Calculated properties

We ran HSE06 on ordered Al0.75In0.25Te [Pm-3m, #221] and found that its DOS near EF (about ±0.4 eV) is 0.355 states/eV per atom and its mixing energy relative to InTe and AlTe in the Fm-3m structure is 35.21 meV/atom. We ran r2SCAN+SOC on Co2NiCu3Sn6 [R-3, #148] (under 12 GPa pressure) and found that its DOS near EF (about ±0.4 eV) is 0.470 states/eV per atom. We ran PBEsol on Rh10SnPb [C2/m] (+2% uniaxial strain along [100], other dimensions held) and found that its DOS near EF (about ±0.4 eV) is 1.277 states/eV per atom, its strain-induced change in total energy is 6.335 meV/atom and its uniaxial normal stress (compression negative) is 6.550 GPa. We ran LDA on Ge4P5N3 [R3, #146] and found that its DOS near EF (about ±0.4 eV) is 0.209 states/eV per atom. We ran HSE06 on HfZr4Au [P4/mmm, #123] and found that its DOS near EF (about ±0.4 eV) is 0.867 states/eV per atom and its largest normal-mode wavenumber at the simulation cell's Brillouin-zone center is 207.5 cm^-1. When Mg3Zn2 [Immm] is calculated with PBEsol (remark: doubtful: it relaxed to a cell whose proportions differ from the given one's by over 8%), the DOS near EF (about ±0.4 eV) is 0.323 states/eV per atom. When MgSc2Hf [Cmmm, #65] is calculated with BEEF-vdW, the DOS near EF (about ±0.4 eV) is 1.117 states/eV per atom. When Sr2Ru4Si2AsP [Amm2, #38] is calculated with LAK, the DOS near EF (about ±0.4 eV) is 0.438 states/eV per atom. When NbSe2 [C2/m] is calculated with r2SCAN+D3(BJ), the DOS near EF (about ±0.4 eV) is 0.532 states/eV per atom and the largest normal-mode wavenumber at the simulation cell's Brillouin-zone center is 310.3 cm^-1. When Y2AlN [C2/m, #12] is calculated with HSE06, the DOS near EF (about ±0.4 eV) is 0.377 states/eV per atom. When Sc6Lu2InS3 [C2/m, #12] is calculated with r2SCAN, the DOS near EF (about ±0.4 eV) is 0.952 states/eV per atom. When TaSnS2Se2 [C2/m, #12] is calculated with HSE06, the DOS near EF (about ±0.4 eV) is 0.255 states/eV per atom. When Al4HfZrN4 [P2/m, #10] is calculated with HSE06+D3(BJ), the DOS near EF (about ±0.4 eV) is 0.243 states/eV per atom, the Voigt–Reuss–Hill shear modulus is 131.3 GPa, the E_Hill is 323.8 GPa, the mixing energy relative to Al2ZrN2 and Al2HfN2 in the R-3m structure is 1.803 meV/atom, the Poisson's ratio (Voigt–Reuss–Hill average) is 0.233 and the longitudinal wave speed cL in a polycrystal is 7.607 km s⁻¹. We ran HISS+SOC on rock-salt ZrC [Fm-3m, #225] and found that its DOS near EF (about ±0.4 eV) is 0.075 states/eV per atom. We ran TPSS on Ba2NiSbO6 [Fm-3m, #225] (remark: doubtful: the average over energy may be far from the value at the Fermi level itself, and can even change the other way) and found that its DOS near EF (about ±0.4 eV) is 0.250 states/eV per atom. When MnPtNi2 [C2/m, #12] is calculated with r2SCAN+rVV10, the DOS near EF (about ±0.4 eV) is 0.619 states/eV per atom, the degree of spin polarisation around EF is -18.90 % and the highest spin magnetic moment among all atomic sites is 3.771 μ_B. We ran WC on Ca2Cd2SiGe [Imma, #74] (remark: doubtful) and found that its DOS near EF (about ±0.4 eV) is 0.255 states/eV per atom. We ran MGGAC on Pd4Al3 [Immm, #71] and found that its DOS near EF (about ±0.4 eV) is 0.357 states/eV per atom. When Zr4ZnGa [I422, #97] is calculated with PBEsol, the DOS near EF (about ±0.4 eV) is 0.945 states/eV per atom. We ran HSE06 on nine-layer rhombohedral BaRuO3 (+1.6% [0001] uniaxial strain, lateral dimensions fixed) and found that its DOS near EF (about ±0.4 eV) is 0.366 states/eV per atom, its strain-induced change in total energy is 2.911 meV/atom and its uniaxial normal stress (compression negative) is 4.194 GPa. We ran PBEsol on W2Al [I4/mmm] (remark: doubtful: the average over energy may be far from the value at the Fermi level itself, and can even change the other way) and found that its DOS near EF (about ±0.4 eV) is 0.631 states/eV per atom. We ran r2SCAN on Ca2Ag8ZnHg [P-6m2, #187] (lattice fixed to that of Sr2Ag8ZnHg) and found that its DOS near EF (about ±0.4 eV) is 0.358 states/eV per atom. When Ti4ZnCoN2 [Amm2, #38] is calculated with OFR2, the DOS near EF (about ±0.4 eV) is 0.628 states/eV per atom. We ran LAK on TiNb3Si8 [Cm] and found that its DOS near EF (about ±0.4 eV) is 0.387 states/eV per atom. We ran r2SCAN on Ta5NbN6 [P-62m, #189] and found that its DOS near EF (about ±0.4 eV) is 0.166 states/eV per atom, its largest normal-mode wavenumber at the simulation cell's Brillouin-zone center is 678.9 cm^-1 and its mixing energy relative to NbN and TaN in the P63/mmc structure is -2.970 meV/atom. We ran SCAN+rVV10 on NbCo5 [Cmmm, #65] and found that its DOS near EF (about ±0.4 eV) is 0.638 states/eV per atom, its degree of spin polarisation around EF is -37.96 % and its highest spin magnetic moment among all atomic sites is 1.703 μ_B. We ran r2SCAN+rVV10 on W3VSe4Te4 [Pmm2, #25] and found that its DOS near EF (about ±0.4 eV) is 0.272 states/eV per atom. When Ca2AgPtIn4 [Amm2, #38] is calculated with PBEsol, the DOS near EF (about ±0.4 eV) is 0.385 states/eV per atom, the Voigt–Reuss–Hill shear modulus is 31.10 GPa, the E_Hill is 80.74 GPa, the largest normal-mode wavenumber at the simulation cell's Brillouin-zone center is 188.4 cm^-1, the mixing energy relative to CaPtIn2 and CaAgIn2 in the Cmcm structure is 10.37 meV/atom and the Poisson's ratio (Voigt–Reuss–Hill average) is 0.298. We ran PBEsol on CuTi2SbP2 [Pmm2] and found that its DOS near EF (about ±0.4 eV) is 0.698 states/eV per atom, its largest normal-mode wavenumber at the simulation cell's Brillouin-zone center is 325.0 cm^-1 and its mixing energy relative to CuTi2Sb3 and CuTi2P3 in the P-4m2 structure is 82.44 meV/atom. We ran r2SCAN on HfZr3Ni2Ga6 [R3m] and found that its DOS near EF (about ±0.4 eV) is 0.720 states/eV per atom, its largest normal-mode wavenumber at the simulation cell's Brillouin-zone center is 293.2 cm^-1 and its mixing energy relative to Hf2NiGa3 and Zr2NiGa3 in the R-3m structure is 0.733 meV/atom. When MgCr2O5 [Cmcm, #63] (lattice fixed to that of MgV2O5) is calculated with HSE06, the DOS near EF (about ±0.4 eV) is 0.146 states/eV per atom, the degree of spin polarisation around EF is 100 % and the highest spin magnetic moment among all atomic sites is 1.800 μ_B. When Hf3WSe5Te3 [P3m1] is calculated with MN15-L, the DOS near EF (about ±0.4 eV) is 0.291 states/eV per atom.